Within DFT (r2SCAN), CrPt8 (I4/mmm, tetragonal) is found to have a ρλ product along the least favorable axis of 5.95 ×10⁻¹⁶ Ω m² and a spin polarization of the current of 4 %. Ni6GaAl3 (P21/m) was studied in DFT (r2SCAN), where its ρλ product along the least favorable axis equals 12.8 ×10⁻¹⁶ Ω m². Within DFT (r2SCAN), Hf2ZrNi2Pd2As4 (Pm, monoclinic) is found to have a ρλ product along the least favorable axis of 259 ×10⁻¹⁶ Ω m². Within DFT (r2SCAN), W6MoCr (Cmmm, orthorhombic) is found to have a ρλ product along the least favorable axis of 11.3 ×10⁻¹⁶ Ω m² and a spin polarization of the current of -35 %. Within DFT (r2SCAN), MgAu6In (I4/mmm, tetragonal) is found to have a ρλ product along the least favorable axis of 11.4 ×10⁻¹⁶ Ω m². PdPtAl2 (P21) was studied in DFT (r2SCAN), where its ρλ product along the least favorable axis equals 29.7 ×10⁻¹⁶ Ω m². Within DFT (r2SCAN), Ho2Al (Pnma, orthorhombic) is found to have a ρλ product along the least favorable axis of 30.9 ×10⁻¹⁶ Ω m². Within DFT (r2SCAN), RhPd6Zn5 (Cmmm) is found to have a ρλ product along the least favorable axis of 24.4 ×10⁻¹⁶ Ω m². Within DFT (r2SCAN), TaVGe4 (C2/m, monoclinic) is found to have a ρλ product along the least favorable axis of 19.4 ×10⁻¹⁶ Ω m². MgGa2 (Pbam) was studied in DFT (r2SCAN), where its ρλ product along the least favorable axis equals 33.1 ×10⁻¹⁶ Ω m². Within DFT (r2SCAN), FeIr5 (Cmmm, orthorhombic) is found to have a ρλ product along the least favorable axis of 13.0 ×10⁻¹⁶ Ω m². Within DFT (r2SCAN), Hf5RuRh4 (P4/mmm, tetragonal) is found to have a ρλ product along the least favorable axis of 9.69 ×10⁻¹⁶ Ω m². Zr3Co8Ga (R3m, rhombohedral) was studied in DFT (r2SCAN), where its ρλ product along the least favorable axis equals 18.0 ×10⁻¹⁶ Ω m² and its spin polarization of the current equals 49 %. Within DFT (r2SCAN), ScRuCu2 (P4/mmm, tetragonal) is found to have a ρλ product along the least favorable axis of 14.4 ×10⁻¹⁶ Ω m² and a spin polarization of the current of -8 %. La6AuTe2 (P-62m, hexagonal) was studied in r2SCAN+rVV10, where its ρλ product along the least favorable axis equals 46.9 ×10⁻¹⁶ Ω m² and its spin polarization of the current equals 40 %. Bi2MnIrO8 (Cmmm, orthorhombic) was studied in r2SCAN+U, where its ρλ product along the least favorable axis equals 85.2 ×10⁻¹⁶ Ω m². Within DFT (r2SCAN), Sc11Ag4Al9 (Cmmm, orthorhombic) is found to have a ρλ product along the least favorable axis of 44.0 ×10⁻¹⁶ Ω m². SrMnRuP2 (I-4m2, tetragonal) was studied in DFT (r2SCAN), where its ρλ product along the least favorable axis equals 91.6 ×10⁻¹⁶ Ω m². Y4Pt2In5 (P2/m) was studied in DFT (r2SCAN), where its ρλ product along the least favorable axis equals 29.9 ×10⁻¹⁶ Ω m². V6Ru5Pt (Cmmm, orthorhombic) was studied in DFT (r2SCAN), where its ρλ product along the least favorable axis equals 12.3 ×10⁻¹⁶ Ω m² and its spin polarization of the current equals 21 %. YNiIn5 (P4/mmm, tetragonal) was studied in DFT (r2SCAN), where its ρλ product along the least favorable axis equals 22.0 ×10⁻¹⁶ Ω m². La2PtAgGe4 (Amm2) was studied in DFT (r2SCAN), where its ρλ product along the least favorable axis equals 33.2 ×10⁻¹⁶ Ω m². Within DFT (r2SCAN), La3Rh4Ga4 (C2/m, monoclinic) is found to have a ρλ product along the least favorable axis of 32.5 ×10⁻¹⁶ Ω m². Within DFT (r2SCAN), Sm2Co3Ge5 (Ibam) is found to have a ρλ product along the least favorable axis of 24.5 ×10⁻¹⁶ Ω m² and a spin polarization of the current of 21 %.